Computed values

[harmonic transition-state theory on rev-vdW-DF2] the reaction Rh(Me-amd)(CO)2* → Rh(CO)2* + Me-amd* on Rh(111) precovered with 5.7 NH per nm², 1.57 nm² cell, Me-amd: N,N'-dimethylacetamidinate (remark: this method missed its lab check on clean surfaces' barriers; the barrier may be too high, as the path starts above the reactants' lowest state; may be too fast, as any rise to the separated fragments isn't counted): log10(kf/s⁻¹) at 200 °C = 6.9, log10(kf/s⁻¹) at 300 °C = 7.8, log10(kf/s⁻¹) at 400 °C = 8.4, log₁₀ of the reaction probability per gas-surface collision at 300 °C, without blocking by the layer = 0.0
[GGA-PBEsol] O solute occupying an interstice in the Σ9 (114)/[1-10] symmetric tilt GB of bcc Mo, boundary area 0.21 nm² per oxygen atom, laterally clamped tension normal to the boundary at 0 K, bicrystal with 36 sites, least width 4.5 Å, boundary spacing 14 Å, clean bicrystal length as gauge length, tension counted positive (remark: not fully relaxed): normal stress at 18% strain = 14.4 GPa
[r2SCAN+rVV10] bilayer of BiTeBr (Br-Bi-Te from the bottom) on BiTeBr (Te-Bi-Br from the bottom) midway between AbC AcB and AbC BaC stacking, stacking written from the bottom layer up, anion sites capitalized (remark: not checked against measurements): E − E(AbC AcB) = 18.77 meV per unit cell, interlayer distance between facing atomic planes = 3.144 Å
[r2SCAN+rVV10//rev-vdW-DF2] adsorbed CH3CH2I → adsorbed CH3CHI + adsorbed H on Ru(0001) bearing 1.9 adsorbed chd per nm², 1.59 nm² cell, chd: 1,3-cyclohexadiene (remark: the same calculation in rev-vdW-DF2 missed its lab check on clean surfaces' barriers; an adsorbed state may be short-lived; only an estimate, as no saddle converged; further bonds break past the saddle; the top lies below the separated reactants or products): reverse activation barrier from the separately adsorbed products = -0.88 eV
[B3LYP-D4/C-PCM] second intermediate in the aqueous oxidation of the Si-H bond of SiH(NH2)2-H (a cluster model of hydrogen-rich nitride or polysilazane) by HO2⁻, 3 further explicit waters, etchant at 1 mol/L, multistep oxidation; at this point: adduct: Si–H distance to the leaving group = 1.487 Å, d(Si–O) of the new bond = 1.715 Å, angle between the newly bound group and the leaving group at the reaction center = 99 °
[r2SCAN+rVV10] fluorinated w-ZnO(0001) bearing 5.6 bridging F per nm², etch step *ZnF + *O + HF(g) + HF(g) → *ZnF-F + *O-H + HF(g), where F is shared with Zn and Zn (HF splitting its H-F bond over ZnF and O, with a second HF as the proton's relay), O–Zn = 1.95/2.01/2.04/2.05 Å for one O of the site before the step, 1.08 nm² supercell (remark: the polar slab has an unscreened field): pre-reaction highest occupied energy level of the slab with respect to vacuum = -6.81 eV, E_LUMO (slab, before reaction, vs. vacuum) = -5.22 eV, E_HOMO of the reacted slab (E_vac = 0, any gas product removed) = -6.93 eV, vacuum-aligned lowest unoccupied level of the product slab, free of gaseous products = -5.30 eV
[r2SCAN+rVV10] a-InGaZnO4 terminated by OH at an areal density of 6.9 nm⁻², gain peak (mostly the O-H stretch of weakly hydrogen-bonded OH bonded to Ga and W) in the infrared difference spectrum (after less before, reacting groups only, field normal to the surface, 20 cm-1 line width) of the step O-WF5* + H2O → O-WF4(OH)* + HF (earlier: WF6 binds at O-H and loses F as HF), in-plane cell area of 1.2 nm² (remark: such values missed their lab check in r2SCAN+rVV10; one small patch, and a learned potential made the glass; the product may have lower forms): harmonic frequency ω = 3663 cm^-1
[r2SCAN+rVV10//rev-vdW-DF2] Si2H6* + Cl* -> SiH3SiH2* + HCl* on Co/Si-terminated CoSi(100), Cl precoverage 8.5 per nm², in-plane cell area 1.17 nm² (remark: the same calculation in rev-vdW-DF2 missed its lab check on clean surfaces' barriers; the surface itself rearranges; it may split as it lands; the layer rearranges into a higher form than its reference, and a lower one may exist; the slab's lower magnetic state isn't used): ΔE‡ from the separately adsorbed reactants = 1.53 eV
[r2SCAN on HSE06 geometries] 4H-silicon carbide, S–Be defect pair (S_C–Be_Si), 4H crystal, complex on hexagonal (h) silicon and cubic (k) carbon sites, Q = +1, electron spin 1/2, roughly C1 geometry: integrated spin density summed over all Be sites = 0.05 electrons, integrated spin density summed over all C sites = 0.89 electrons, integrated spin density summed over all S sites = 0.02 electrons, integrated spin density summed over all Si sites = 0.03 electrons
[DD-r2SCAN] m-hafnium oxide, Ta–N defect pair (Ta_Hf–N_O), on O bonded to 3 Hf at 2.08 Å on average, magnetization 0 μB per cell at charge +2 and 1 μB per cell at charge +1 (remark: one charge is never the lowest (negative U); a lower electronic state was found; the carrier changes its orbital on the way; one vibration describes it poorly; such barriers missed their lab check, and real ones can be far lower): ΔEb for e⁻ capture (Marcus), initial charge state +2 = 0.27 eV
[r2SCAN+rVV10] (100) surface of Si0.5Ge0.5, reconstructed p(2×2) with buckled dimers and initially bare, after adsorbing 8.2 H per square nanometre, removal of one surface atom as GeH2(g), surface area of 1.23 nm² per cell (remark: not checked against measurements; a rebuilt layer, which a real surface needn't reach; an upper bound; one random arrangement of the alloy): removal energy of the most easily removed site found, with surface species providing any ligands = 4.14 eV
[optB86b-vdW on r2SCAN geometries] divanadium nitride (P-31m), Fe diffusing by the vacancy mechanism, replacing vanadium, with a vanadium-site vacancy as its partner: Fe magnetic moment at the saddle point = 0 μB
[PBEsol on r2SCAN geometries] surface obtained by adding 4.6 O atoms per nm² to bare Cu(111), recoil ejection of CuO from the surface, kick along the outward normal to the group CuO as a whole with ligands that it shared with its neighbours, which has 9 Cu-Cu and 2 O-Cu bonds to the surface and whose Cu lies 1.10 Å below the highest atom, 0.66 nm² cell at 0 K (remark: the same calculation in r2SCAN missed its lab check on differences between elements' cohesive energies): E_removal (neutral CuO to infinite separation, unrelaxed) = 6.72 eV
[r2SCAN+rVV10] a-Zn2SiO4, reaction Si-O + CH3OH → Si-OCH3 + H-O of one molecule with one Si-O bond, at one 1.66 Å bond picked for a low transition state and for a low product, with the attacked Si bonded to 4 O, and the leaving O to 1 Si and 2 Zn at angles of 125° and 130° to the bond (remark: a learned potential made the glass; other bonds change too): zero-point shift in the energy of the molecular precursor state at the bond (free gas and empty glass as reference) = 0.06 eV
[HSE06 at r2SCAN's lattice] cubic indium phosphide (F-43m), H–S defect pair (H_i–S_P), charge 0, C3v symmetry, local vibrational mode: the 2nd highest of 4 found about its light atoms, a bend or wag of H across its bond to In, 2-fold degenerate (remark: the structure may be metastable in r2SCAN): harmonic wavenumber for a supercell of 64 lattice sites with single-k-point sampling = 734 cm^-1
[optB88-vdW on rev-vdW-DF2 geometries] clean (100) facet of TiC, ordered monolayer of the phosphonic acid C4H11O3P (R-PO(OH)2 → RPO3H* + ½ H2, R = butyl) (remark: not checked against measurements; a small difference, which magnifies errors): reaction energy per additional molecule as coverage goes from 3.06 to 3.57 nm⁻² (negative if favourable) = -2.6 eV, reaction energy per additional molecule as coverage goes from 3.57 to 4.29 nm⁻² (negative if favourable) = -2.3 eV
[r2SCAN on HSE06 geometries] alpha-quartz silica, Te dopant on an O site (Te_O), charge +1, spin 1/2, about C1 symmetry, nucleus: O with 2 Si at 1.63 Å, 3.11 Å from the atom with the most spin: ¹⁷O quadrupole coupling constant = -4.92 MHz, atomic spin population (Voronoi partitioning) = 0.054 electrons
[r2SCAN+rVV10] bare Ge(100) p(2×2) surface with tilted dimers, C atom (in C2H5; bonded to 2 H and C, and to Ge of the surface) of reacted GaEt3 (split into C4H10Ga (on Ge) and C2H5 (on Ge)), coverage 0.78 × 10¹⁴ cm⁻² (remark: other products may be lower): interatomic distance between bonded C and H atoms = 1.09 Å, interatomic distance between bonded C atoms = 1.52 Å, d(C–Ge_surf) = 1.98 Å, height above the topmost non-hydrogen atom of the adsorbate-free surface = 1.4 Å
[PBEsol ΔSCF on r2SCAN+rVV10 geometries] pristine W(110), N atom (bonded to C and N, and to 2 W of the surface) of intact adsorbed benzotriazole, coverage 0.88 × 10¹⁴ cm⁻² (remark: not checked against measurements): core-level N 1s binding-energy shift (relative to N bonded to N and C in gaseous benzotriazole, after adding the adsorbate-free surface's work function) = -0.55 eV
[r²SCAN] cubic dysprosium oxide, N dopant on an O site (N_O): minimum N–O interatomic distance in charge state +4 = 1.36 Å, nitrogen displacement from the lattice site in the +4 charge state = 2.17 Å
[transition-state theory on r2SCAN+rVV10] a-Y2Si2O7, one H2O molecule, single-cell bottleneck, center-to-nearest-atom distance 1.81 Å in the pristine glass, closest approach 1.35 Å between H and O (remark: not checked against measurements; a learned potential made the glass; bonds of the glass change; for the intact gas, which may also react with the glass; the gas reacts beyond the saddle; a lower path may be missing; uncertain by an order of magnitude or more; a real film may be far more permeable): log10 P at 200 °C for that cell (dilute-gas permeability P in mol/(m·s·Pa)) = -35.1, log10 P at 400 °C for that cell (dilute-gas permeability P in mol/(m·s·Pa)) = -29.6, log10 P at 900 °C for that cell (dilute-gas permeability P in mol/(m·s·Pa)) = -23.9
[LC-ωPBE-D3(BJ)/SMD//B3LYP-D4] H3PO4-mediated Si-O bond rupture of Si((CH2)3NH2)(OH)2-OSiH3 in aqueous solution, a cluster model of a low-dielectric-constant film or silane monolayer, 3 additional explicit water molecules, 1 M etchant, associative mechanism (remark: this method missed its lab check): ΔG of the reactant complex vs. separated reactants (25 °C) = -20.7 kJ mol⁻¹, Gibbs free energy of the intermediate (adduct) relative to the separated reactants at 25 °C = 10.9 kJ mol⁻¹, free energy of the second transition state (Si–O bond breaking and hydrogen transfer) with respect to the isolated reactants at 25 °C = 27.2 kJ mol⁻¹, Gibbs free energy change from the separated reactants to the product complex at 25 °C = -26.6 kJ mol⁻¹
[BEEF-vdW on rescaled rev-vdW-DF2 geometries] antimony replacing one silicon atom 2.3 Å beneath the tetragonal MoSi2(110) surface terminated by molybdenum and silicon (remark: the same calculation in rev-vdW-DF2 missed its lab check on pure metals): substitution energy of Sb for Si (Sb referenced to gas-phase SbH3 minus 3/2 H2, Si to solid Si) = 0.85 eV, energy of the impurity at this site relative to the same kind of site 4.5 Å deep (negative means more stable here) = -0.01 eV
[rev-vdW-DF2] acetic acid adsorbed on Pt(111), with a quarter layer of O in fcc hollows (2×2), coverage 0.94 per nm², intact (remark: not checked against measurements; at best metastable, as a reacted form is lower in r2SCAN+rVV10): ΔE_ads (negative means binding) = -0.71 eV
[GGA-PBEsol] β-Si3N4(0001) with 6.0 NH2 and 6.0 NH per nm², band of the antisymmetric Si-N stretch of NH bonded to two Si (one mode per cell) at the reacting site before the step N-H* + Si(nPr)Cl3 → N-Si(nPr)Cl2* + HCl, 1.5 nm² cell (remark: such values missed their lab check in r2SCAN+rVV10; less sure, as it couples to atoms that were held): harmonic frequency ω = 930 cm^-1
[r2SCAN+rVV10] antipolar orthorhombic (Pbca) HfO2 with Si on 6.25% of the cation sites and Ti on 6.25% of the cation sites, stress-free, one quasi-random Hf28Si2Ti2O64 cell: CN_eff(O) = 3.1, mean interatomic distance from O to its bonded neighbors = 2.075 Å
[r²SCAN] Ni2Al3 (P-3m1), Hf dopant on an Al site (Hf_Al), lowest-energy inequivalent site (remark: not checked against measurements): Hf impurity formation energy, referenced to bulk Hf and bulk Al = 1.05 eV
[r2SCAN on HSE06 geometries] bixbyite In2O3 (Ia-3), Os on In's site, charge +2, spin 3/2, on the In site with 6 O at a mean 2.18 Å, about S6 symmetry, nucleus: O with 4 In at 2.16 to 2.21 Å, 4.49 Å from the atom with the most spin, mean of 6 alike (remark: in a test radical the isotropic part was over 25% off the all-electron value): isotropic hyperfine parameter a for ¹⁷O = -0.42 MHz, uniaxial hyperfine constant b of the oxygen-17 nucleus (A∥ = a + 2b) = -0.20 MHz
[r²SCAN] interstitial K in amorphous ZrB2, geometry-optimized from the largest cavities, site average (remark: a learned potential made the glass): Bader charge of K at the saddle point of the lowest-barrier hop = 0.49 e, Bader volume of K at the saddle point of the lowest-barrier hop = 14.0 Å3, μ(K) at the saddle point, lowest-barrier hop = 0 μB, nearest-neighbor distance of K at the saddle point of the lowest-barrier hop = 2.46 Å
[PBEsol on r2SCAN geometries] Ni3Si (Pm-3m), dissolved Bi, rich limits set by the pure elements or spontaneous vacancies, ignoring other compounds (remark: the same calculation in r2SCAN missed its lab check; this route is in doubt): activation energy for Ni-vacancy-mediated diffusion at equilibrium under Ni-rich conditions, referenced to the most stable site = 5.09 eV, equilibrium activation energy for diffusion by the Ni vacancy mechanism, relative to its most stable site (Si-rich limit) = 1.58 eV
[PBE0-D3(BJ) on r2SCAN+rVV10 geometries] amorphous TiO2, reaction Ti-O + H2S → Ti-SH + H-O of one molecule with one Ti-O bond, at one 1.88 Å bond picked for a low transition state, with the attacked Ti bonded to 6 O, and the leaving O to 3 Ti at angles of 94° and 131° to the bond (remark: a learned potential made the glass; the attacked bond doesn't fully break): theoretical supercell band gap at Γ in the product state = 3.72 eV
[rev-vdW-DF2] Zn_3/GaAs(110) (clean surface), minimum-energy configuration found, non-reacted with the surface (remark: the same calculation in r2SCAN+rVV10 missed its lab check; may include a change of the surface itself): island binding energy per atom with respect to well-separated adatoms (> 0 if bound) = 0.01 eV, reaction energy for cluster(N) → cluster(N−1) + isolated adatom, all adsorbed = 0.13 eV, formation energy per atom relative to the bulk metal = 0.42 eV, energy released per atom on forming the adsorbed cluster from free gas-phase atoms (positive if exothermic) = 0.69 eV